Computed values

| crystal | symmetry | theory | result | measured |
|---|---|---|---|---|
| NaCa2BiCl8 (sodium calcium bismuth chloride) | P2/m | r2SCAN+rVV10 shifted to the HSE06 gap | static index of refraction (electronic only) 1.82; ε∞ 3.32; index of refraction n for 589 nm light 1.87; Δn(λ → ∞) 0.035; double refraction for 589 nm light 0.036; Vd 25 | - |
| RbY(TeO3)2 | Pnma | r2SCAN shifted to the HSE06 gap | static index of refraction (electronic only) 1.86; ε∞ 3.45; index of refraction n for 589 nm light 1.90; Δn(λ → ∞) 0.099; double refraction for 589 nm light 0.112; Vd 29 | - |
| NiH2P2O6·6H2O | P21/c | r2SCAN+U+rVV10 shifted to the HSE06 gap | static index of refraction (electronic only) 1.55; ε∞ 2.40; index of refraction n for 589 nm light 1.56; Δn(λ → ∞) 0.009; double refraction for 589 nm light 0.008; Vd 69 | - |
| CaMgSn2Se4 (calcium magnesium tin selenide) | P2/m | r2SCAN+rVV10 shifted to the HSE06 gap | static index of refraction (electronic only) 3.19; ε∞ 10.2; index of refraction n for 589 nm light 3.70; Δn(λ → ∞) 0.084; double refraction for 589 nm light 0.136; lowest photon energy with direct absorption coefficient α_dir ≥ 1 μm⁻¹ 1.68 eV | - |
| CaFeSn2O6 (calcium iron tin oxide) | P42/nmc | r2SCAN+U shifted to the HSE06 gap | static index of refraction (electronic only) 2.01; ε∞ 4.04; index of refraction n for 589 nm light 2.07; Δn(λ → ∞) 0.006; double refraction for 589 nm light 0.001; lowest photon energy with direct absorption coefficient α_dir ≥ 1 μm⁻¹ 3.21 eV | - |
| Tl4Sb2O5 | Cm | r2SCAN shifted to the HSE06 gap | static index of refraction (electronic only) 2.28; ε∞ 5.20; index of refraction n for 589 nm light 2.45; Δn(λ → ∞) 0.089; double refraction for 589 nm light 0.092; lowest photon energy with direct absorption coefficient α_dir ≥ 1 μm⁻¹ 2.94 eV | - |
| RhI3 (rhodium iodide) | C2/m | r2SCAN+rVV10 shifted to the HSE06 gap | static index of refraction (electronic only) 2.86; ε∞ 8.19; index of refraction n for 589 nm light 3.74; Δn(λ → ∞) 0.231; double refraction for 589 nm light 0.503; lowest photon energy with direct absorption coefficient α_dir ≥ 1 μm⁻¹ 2.03 eV | - |
| ZrH2S | R3m | r2SCAN shifted to the HSE06 gap | static index of refraction (electronic only) 3.78; ε∞ 14.3; index of refraction n for 589 nm light 3.01; Δn(λ → ∞) 1.006; double refraction for 589 nm light 0.668; lowest photon energy with direct absorption coefficient α_dir ≥ 1 μm⁻¹ 0.96 eV | - |
| GeNb2Se4 | P21/c | r2SCAN+rVV10 shifted to the HSE06 gap | static index of refraction (electronic only) 4.31; ε∞ 18.5; index of refraction n for 589 nm light 4.11; Δn(λ → ∞) 1.554; double refraction for 589 nm light 1.401; lowest photon energy with direct absorption coefficient α_dir ≥ 1 μm⁻¹ 0.34 eV | - |
| Rb2NaBiBr6 (rubidium sodium bismuth bromide) | P21/c | r2SCAN+rVV10 shifted to the HSE06 gap | static index of refraction (electronic only) 1.92; ε∞ 3.68; index of refraction n for 589 nm light 1.99; Δn(λ → ∞) 0.009; double refraction for 589 nm light 0.009; Vd 16 | - |
| Co3(AsO4)2 | I-4 | r2SCAN+U shifted to the HSE06 gap | static index of refraction (electronic only) 1.91; ε∞ 3.65; index of refraction n for 589 nm light 1.95; Δn(λ → ∞) 0.059; double refraction for 589 nm light 0.063; Vd 32 | - |
| SrTe2O5 | P21/c | r2SCAN shifted to the HSE06 gap | static index of refraction (electronic only) 1.86; ε∞ 3.46; index of refraction n for 589 nm light 1.90; Δn(λ → ∞) 0.112; double refraction for 589 nm light 0.125; Vd 28 | - |
| Na4SnO4 | Cmcm | r2SCAN shifted to the HSE06 gap | static index of refraction (electronic only) 1.65; ε∞ 2.73; index of refraction n for 589 nm light 1.69; Δn(λ → ∞) 0.042; double refraction for 589 nm light 0.044; Vd 23 | - |
| GaIrSe3 | Pnma | r2SCAN shifted to the HSE06 gap | static index of refraction (electronic only) 2.86; ε∞ 8.20; index of refraction n for 589 nm light 3.20; Δn(λ → ∞) 0.217; double refraction for 589 nm light 0.250; lowest photon energy with direct absorption coefficient α_dir ≥ 1 μm⁻¹ 2.60 eV | - |
| CsKZrCl6 | P-31c | r2SCAN+rVV10 shifted to the HSE06 gap | static index of refraction (electronic only) 1.65; ε∞ 2.72; index of refraction n for 589 nm light 1.68; Δn(λ → ∞) 0.006; double refraction for 589 nm light 0.006; Vd 29 | - |
| RbGa(SeO4)2 | C2/m | r2SCAN shifted to the HSE06 gap | static index of refraction (electronic only) 1.67; ε∞ 2.80; index of refraction n for 589 nm light 1.69; Δn(λ → ∞) 0.033; double refraction for 589 nm light 0.033; Vd 50 | - |
| CsNaCeSe3 | P21/m | r2SCAN+rVV10 shifted to the HSE06 gap | static index of refraction (electronic only) 2.32; ε∞ 5.39; index of refraction n for 589 nm light 2.91; Δn(λ → ∞) 0.239; double refraction for 589 nm light 0.716; lowest photon energy with direct absorption coefficient α_dir ≥ 1 μm⁻¹ 2.12 eV | - |
| CuMoO4-III | - | r2SCAN shifted to the HSE06 gap | static index of refraction (electronic only) 2.41; ε∞ 5.78; index of refraction n for 589 nm light 2.53; Δn(λ → ∞) 0.348; double refraction for 589 nm light 0.433; Vd 14 | - |
| Rb2LiPSe4 | Fddd | r2SCAN+rVV10 shifted to the HSE06 gap | static index of refraction (electronic only) 2.05; ε∞ 4.21; index of refraction n for 589 nm light 2.15; Δn(λ → ∞) 0.012; double refraction for 589 nm light 0.024; lowest photon energy with direct absorption coefficient α_dir ≥ 1 μm⁻¹ 2.97 eV | - |
| Tl3Tm3NpS8 (thallium thulium neptunium sulfide) | R-3m | r2SCAN+rVV10 shifted to the HSE06 gap | static index of refraction (electronic only) 2.45; ε∞ 6.02; index of refraction n for 589 nm light 2.62; Δn(λ → ∞) 0.005; double refraction for 589 nm light 0.015; lowest photon energy with direct absorption coefficient α_dir ≥ 1 μm⁻¹ 2.42 eV | - |
| VSe2O6 | P4cc | r2SCAN+U shifted to the HSE06 gap | static index of refraction (electronic only) 1.96; ε∞ 3.84; index of refraction n for 589 nm light 2.01; Δn(λ → ∞) 0.028; double refraction for 589 nm light 0.027; Vd 30 | - |
| HgCoBr4 (mercury cobalt bromide) | P-42c | r2SCAN+U+rVV10 shifted to the HSE06 gap | static index of refraction (electronic only) 2.00; ε∞ 4.02; index of refraction n for 589 nm light 2.10; Δn(λ → ∞) 0.010; double refraction for 589 nm light 0.006; Vd 12 | - |
| InGa2AlS6 | C2/c | r2SCAN shifted to the HSE06 gap | static index of refraction (electronic only) 2.50; ε∞ 6.25; index of refraction n for 589 nm light 2.66; Δn(λ → ∞) 0.061; double refraction for 589 nm light 0.125; lowest photon energy with direct absorption coefficient α_dir ≥ 1 μm⁻¹ 2.48 eV | - |
| C14H17BrCl2N2S | P-1 | r2SCAN+rVV10 shifted to the HSE06 gap | static index of refraction (electronic only) 1.76; ε∞ 3.09; index of refraction n for 589 nm light 1.80; Δn(λ → ∞) 0.184; double refraction for 589 nm light 0.202; Vd 26 | - |
| Ga2O3 (gallium oxide) | R3m | r2SCAN shifted to the HSE06 gap | static index of refraction (electronic only) 1.91; ε∞ 3.66; index of refraction n for 589 nm light 1.95; Δn(λ → ∞) 0.058; double refraction for 589 nm light 0.053; Vd 37 | Ga2O3 (C2/m): refractive index = 1.93, electronic permittivity = 3.7 (square of refractive index) |
| Pb5SnBr12 | C2/m | r2SCAN shifted to the HSE06 gap with spin–orbit coupling | static index of refraction (electronic only) 2.26; ε∞ 5.13; index of refraction n for 589 nm light 2.42; Δn(λ → ∞) 0.099; double refraction for 589 nm light 0.122; lowest photon energy with direct absorption coefficient α_dir ≥ 1 μm⁻¹ 2.90 eV | - |
| Na2CrCl2F2 | P-1 | r2SCAN+U shifted to the HSE06 gap | static index of refraction (electronic only) 1.57; ε∞ 2.47; index of refraction n for 589 nm light 1.59; Δn(λ → ∞) 0.075; double refraction for 589 nm light 0.083; Vd 47 | - |
| C16H10F2N2 | P21/c | r2SCAN+rVV10 shifted to the HSE06 gap | static index of refraction (electronic only) 1.91; ε∞ 3.64; index of refraction n for 589 nm light 2.01; Δn(λ → ∞) 0.614; double refraction for 589 nm light 0.759; Vd 11 | - |
| KTl3Zn2F8 (potassium thallium zinc fluoride) | P-3m1 | r2SCAN shifted to the HSE06 gap | static index of refraction (electronic only) 1.67; ε∞ 2.79; index of refraction n for 589 nm light 1.70; Δn(λ → ∞) 0.023; double refraction for 589 nm light 0.025; Vd 33 | - |
| SrMg3SnN4 (strontium magnesium tin nitride) | Cm | r2SCAN shifted to the HSE06 gap | static index of refraction (electronic only) 2.30; ε∞ 5.30; index of refraction n for 589 nm light 2.53; Δn(λ → ∞) 0.082; double refraction for 589 nm light 0.061; lowest photon energy with direct absorption coefficient α_dir ≥ 1 μm⁻¹ 2.19 eV | - |
| SnVF5 (tin vanadium fluoride) | Immm | r2SCAN+U shifted to the HSE06 gap | static index of refraction (electronic only) 1.64; ε∞ 2.70; index of refraction n for 589 nm light 1.67; Δn(λ → ∞) 0.063; double refraction for 589 nm light 0.069; Vd 32 | - |
| CrCl3·6H2O | R-3c | r2SCAN+U+rVV10 shifted to the HSE06 gap | static index of refraction (electronic only) 1.60; ε∞ 2.57; index of refraction n for 589 nm light 1.62; Δn(λ → ∞) 0.078; double refraction for 589 nm light 0.082; Vd 48 | - |